First-principles data

| formula | symmetry | case | functional | remark | result |
|---|---|---|---|---|---|
| SrZrSe3 | Pnma | - | r²SCAN+rVV10 | - | incompressibility 52 GPa |
| Na3US4 | P2/c | - | DFT-r2SCAN | - | magnetization M 0.0 μ_B/atom |
| Ni3RuSi2 | Pmc21 | ruthenium-99 Mössbauer spectra | DFT-r2SCAN | - | isomer shift (IS) at the Ru site relative to Ru metal -0.50 mm/s; Ru quadrupole coupling constant -0.24 mm/s; EFG V_zz (Ru) -3.13 ×10²¹ V/m²; EFG asymmetry parameter η at the Ru site 0.79 |
| NbCo4Ru | F-43m | - | DFT-r2SCAN | - | unscreened Drude plasma frequency ħω_p 3.15 eV; lowest plasmon energy 9.92 eV; solar absorptance at zero transmittance 36 %; visible light transmission (VLT) through a 10 nm film 14 %; average interband ε₂ between 800 and 2500 nm 70 |
| Pt8Te | I4/mmm | - | DFT-r2SCAN | - | elastic stiffness C11 299 GPa; elastic stiffness C12 190 GPa; elastic stiffness C13 218 GPa; elastic stiffness C33 275 GPa; elastic stiffness C44 65.1 GPa; elastic stiffness C66 32.6 GPa |
| In3Ga2Sn3 | Immm | - | DFT-r2SCAN | - | intensity reflection coefficient at 450 nm 89 %; intensity reflection coefficient at 550 nm 88 %; intensity reflection coefficient at 633 nm 87 %; intensity reflection coefficient at 650 nm 87 % |
| Mg4RhAu3 | P4/mmm | - | DFT-r2SCAN | - | d_NN(Mg–Rh) 2.69 Å; d_NN(Mg–Au) 2.82 Å |
| Ba7SbSe5 | Cmcm | - | r²SCAN+rVV10 | - | number of 4p electrons per selenium atom in filled states 5.5; centre of gravity of the occupied Se 4p states with respect to the Fermi energy -3.32 eV |
| NdPt4Ge12 | Im-3 | - | DFT-r2SCAN | - | ε_2^inter(0.5 eV) 105; ε_2^inter(0.75 eV) 71; ε_2^inter(1 eV) 56; ε_2^inter(1.25 eV) 26; ε_2^inter(1.5 eV) 15; ε_2^inter(2 eV) 16 |
| RbKMoS4 | P21/m | - | r²SCAN+rVV10 | - | formation energy relative to the convex hull 1 meV/atom; atomization energy per atom 3.99 eV per atom; volumetric mass density 2.91 g/cm³ |
| Rb3Mn2GeCl9 | P-3m1 | - | r²SCAN+U+rVV10 | - | theoretical band gap 3.2 eV |
| RbNa2PbF8 | P2/m | - | DFT-r2SCAN | - | ΔE_f -2.4 eV per atom |
| SrPt2AlGe | P4/nmm | - | DFT-r2SCAN | - | absolute value of eQV_zz/h at the aluminum nucleus 2.83 MHz; frequency of the uppermost Al NQR line 0.848 MHz; EFG V_zz (Ge) -1.12 ×10²¹ V/m²; EFG asymmetry parameter η at the Ge site 0.00; absolute value of eQV_zz/h at the germanium nucleus 5.32 MHz; frequency of the uppermost Ge NQR line 0.886 MHz |
| Sc4PSe3 | Cmmm | - | DFT-r2SCAN | - | ε_2^inter(3 eV) 4.6; ε_2^inter(5 eV) 9.4 |
| Ba2ZnSn | P21/m | - | DFT-r2SCAN | - | ε_2^inter(0.5 eV) 17; ε_2^inter(0.75 eV) 14; ε_2^inter(1 eV) 19; ε_2^inter(1.25 eV) 21; ε_2^inter(1.5 eV) 18; ε_2^inter(2 eV) 13 |
| Ni3Mo2O8(TeO3) | C2/m | - | r²SCAN+U shifted to the HSE06 gap | - | RI at 589 nm (12° from the c axis) 2.22; index of refraction for b-polarized light (589 nm) 2.30; real part of the refractive index at 589 nm with the electric field 26° off the a axis 2.33 |
| Li4P2O7 | C2/c | - | r²SCAN shifted to the HSE06 gap | - | n_∞ 1.52; electronic dielectric constant 2.31; refractive index at a wavelength of 589 nm 1.53; Δn (long-wavelength limit) 0.010; optical birefringence at 589 nm 0.010; Abbe number 85 |
| CaAu8In3 | R3m | - | DFT-r2SCAN | - | EFG V_zz (Ca) -0.37 ×10²¹ V/m²; EFG asymmetry parameter η at the Ca site 0.00; absolute value of eQV_zz/h at the calcium nucleus 0.360 MHz; frequency of the uppermost Ca NQR line 0.077 MHz |
| KSmSeS | R3m | - | r²SCAN+rVV10 shifted to the HSE06 gap | 4f levels left out | photon energy hν at the 1 per micron onset of direct absorption 3.48 eV; theoretical absorption onset energy minus bandgap 0.67 eV; photon energy hν at the 10 per micron onset of direct absorption 3.61 eV; α at 589 nm (direct transitions only) 0.00 per μm; maximum theoretical PV efficiency for a 0.5-micrometer-thick absorber (direct absorption only) 1.1 % |
| Ca3Ni2Sn3 | Cmcm | - | DFT-r2SCAN | metallic, and in good metals electrons carry most of the heat | Pugh's ratio B/G 2.00; compressional wave velocity 4.34 km/s; speed of sound (transverse waves) 2.38 km/s; mean sound speed 2.65 km/s; Debye temperature θ_D 276 K; minimum lattice thermal conductivity 0.62 W/mK |
| Te | Pnnm | - | r²SCAN+rVV10 | - | average partial charge on tellurium by Bader partitioning 0.00 e |
| MgV2Rh9 | P4/mmm | - | DFT-r2SCAN | - | width of the energy range where the principal components of Re ε differ in sign 0.00 eV; average interband ε₂ between 800 and 2500 nm 73 |
| NpTe2Br2 | C2/m | - | r²SCAN+rVV10 | - | smallest tellurium–tellurium separation d_min 2.68 Å; d_NN(Np–Br) 2.85 Å |
| BaSr2Al6 | P6/mmm | - | DFT-r2SCAN | - | ΔE_f -0.3 eV per atom |